Simulation summary

## YAuIn2 [I4/mmm]
r²SCAN results
400–700 nm absorption cross section per volume of a sphere in water in the small-particle limit: 16 μm²/μm³
700–1350 nm absorption cross section per volume of a sphere in water in the small-particle limit: 2.8 μm²/μm³

## AgGaZn4 [C2/c]
r²SCAN results
400–700 nm absorption cross section per volume of a sphere in water in the small-particle limit: 5.8 μm²/μm³
700–1350 nm absorption cross section per volume of a sphere in water in the small-particle limit: 1.9 μm²/μm³

## Ga2Y [I41/amd]
r²SCAN results
400–700 nm absorption cross section per volume of a sphere in water in the small-particle limit: 13 μm²/μm³
700–1350 nm absorption cross section per volume of a sphere in water in the small-particle limit: 9.2 μm²/μm³

## IrMoNiV [Pmmm]
r²SCAN results
400–700 nm absorption cross section per volume of a sphere in water in the small-particle limit: 7.7 μm²/μm³
700–1350 nm absorption cross section per volume of a sphere in water in the small-particle limit: 3.1 μm²/μm³

## Mg3Au [P63/mmc]
r²SCAN results
400–700 nm absorption cross section per volume of a sphere in water in the small-particle limit: 13 μm²/μm³
700–1350 nm absorption cross section per volume of a sphere in water in the small-particle limit: 4.9 μm²/μm³

## ordered ZrGe0.5Si0.5 [P21/m]
r²SCAN results
400–700 nm absorption cross section per volume of a sphere in water in the small-particle limit: 14 μm²/μm³
700–1350 nm absorption cross section per volume of a sphere in water in the small-particle limit: 5.0 μm²/μm³

## YAu2Zn2Ga [P-3m1]
r²SCAN results
400–700 nm absorption cross section per volume of a sphere in water in the small-particle limit: 16 μm²/μm³
700–1350 nm absorption cross section per volume of a sphere in water in the small-particle limit: 3.5 μm²/μm³

## Pd2Sb2Sr [P4/nmm]
r²SCAN results
400–700 nm absorption cross section per volume of a sphere in water in the small-particle limit: 30 μm²/μm³
700–1350 nm absorption cross section per volume of a sphere in water in the small-particle limit: 5.9 μm²/μm³

## Ga3Mg [I4/mmm]
r²SCAN results
400–700 nm absorption cross section per volume of a sphere in water in the small-particle limit: 3.4 μm²/μm³
700–1350 nm absorption cross section per volume of a sphere in water in the small-particle limit: 1.2 μm²/μm³

## Zr3PSe3 [P21/m]
r²SCAN results
400–700 nm absorption cross section per volume of a sphere in water in the small-particle limit: 19 μm²/μm³
700–1350 nm absorption cross section per volume of a sphere in water in the small-particle limit: 7.8 μm²/μm³

## As3YZr2 [Immm]
r²SCAN results
400–700 nm absorption cross section per volume of a sphere in water in the small-particle limit: 13 μm²/μm³
700–1350 nm absorption cross section per volume of a sphere in water in the small-particle limit: 13 μm²/μm³

## Ga6Pt8Rh [R-3]
r²SCAN results
400–700 nm absorption cross section per volume of a sphere in water in the small-particle limit: 18 μm²/μm³
700–1350 nm absorption cross section per volume of a sphere in water in the small-particle limit: 5.4 μm²/μm³

## Ca2LaRu [Cmcm]
r2SCAN+rVV10 results
400–700 nm absorption cross section per volume of a sphere in water in the small-particle limit: 23 μm²/μm³
700–1350 nm absorption cross section per volume of a sphere in water in the small-particle limit: 5.8 μm²/μm³

## Ni4SiZn [C2/m]
r²SCAN results
400–700 nm absorption cross section per volume of a sphere in water in the small-particle limit: 25 μm²/μm³
700–1350 nm absorption cross section per volume of a sphere in water in the small-particle limit: 5.4 μm²/μm³

## Ho [R-3m]
r²SCAN results
400–700 nm absorption cross section per volume of a sphere in water in the small-particle limit: 17 μm²/μm³
700–1350 nm absorption cross section per volume of a sphere in water in the small-particle limit: 5.1 μm²/μm³

## AuLa2PtZn4 [Amm2]
r²SCAN results
400–700 nm absorption cross section per volume of a sphere in water in the small-particle limit: 17 μm²/μm³
700–1350 nm absorption cross section per volume of a sphere in water in the small-particle limit: 6.0 μm²/μm³

## Ni2RhTe4 [P-1]
r²SCAN results
400–700 nm absorption cross section per volume of a sphere in water in the small-particle limit: 17 μm²/μm³
700–1350 nm absorption cross section per volume of a sphere in water in the small-particle limit: 5.7 μm²/μm³

## CrMnNb2 [P4/mmm]
r²SCAN results
400–700 nm absorption cross section per volume of a sphere in water in the small-particle limit: 7.6 μm²/μm³
700–1350 nm absorption cross section per volume of a sphere in water in the small-particle limit: 4.3 μm²/μm³

## Ca3Ga2Pd7 [R-3m]
r²SCAN results
400–700 nm absorption cross section per volume of a sphere in water in the small-particle limit: 21 μm²/μm³
700–1350 nm absorption cross section per volume of a sphere in water in the small-particle limit: 5.0 μm²/μm³

## GaRh7 [Fm-3m]
r²SCAN results
400–700 nm absorption cross section per volume of a sphere in water in the small-particle limit: 10 μm²/μm³
700–1350 nm absorption cross section per volume of a sphere in water in the small-particle limit: 1.9 μm²/μm³

## Hf5Ru6Ta [Immm]
r²SCAN results
400–700 nm absorption cross section per volume of a sphere in water in the small-particle limit: 9.7 μm²/μm³
700–1350 nm absorption cross section per volume of a sphere in water in the small-particle limit: 5.4 μm²/μm³

## DyCu2Si2 [I4/mmm]
r²SCAN results
400–700 nm absorption cross section per volume of a sphere in water in the small-particle limit: 15 μm²/μm³
700–1350 nm absorption cross section per volume of a sphere in water in the small-particle limit: 6.4 μm²/μm³

## Ag3Al5Y2 [Ibam]
r²SCAN results
400–700 nm absorption cross section per volume of a sphere in water in the small-particle limit: 16 μm²/μm³
700–1350 nm absorption cross section per volume of a sphere in water in the small-particle limit: 7.4 μm²/μm³

## Al5CoPdSr [Imm2]
r²SCAN results
400–700 nm absorption cross section per volume of a sphere in water in the small-particle limit: 18 μm²/μm³
700–1350 nm absorption cross section per volume of a sphere in water in the small-particle limit: 6.5 μm²/μm³